DFT results

r2SCAN meta-GGA gives a (100) slab of europium dicarbide (I4/mmm) (7.6 Å film) an electron work function of 3.4 eV.
GGA-PBEsol predicts that a (001) slab of lanthanum palladium germanide (LaPd4Ge2) (P4_2/mnm) (7.9 Å film) has an electron work function of 4.1 eV.
HISS predicts that the (110) surface of YAg8 (I4/mmm) (18.6 Å film) has an electron work function of 4.1 eV.
r2SCAN meta-GGA gives a (001) slab of barium silver silicide (BaAgSi) (P2_13) (13.6 Å film) an electron work function of 3.3 eV.
r2SCAN meta-GGA gives a (010) slab of cobalt gallium germanide (Co6Ga5Ge) (Cmmm) (6.0 Å film) (remark: doubtful) an electron work function of 4.8 eV.
GGA-PBEsol predicts that the (110) surface of Sc2ZnAl (P4/mmm) (7.0 Å film) has an electron work function of 4.0 eV.
r2SCAN+SOC gives the (110) surface of Ti2W (I4/mmm) (6.8 Å film) an electron work function of 4.6 eV.
r2SCAN meta-GGA gives a (001) slab of IrSiTe (P2_1/c) (14.5 Å film) an electron work function of 4.6 eV.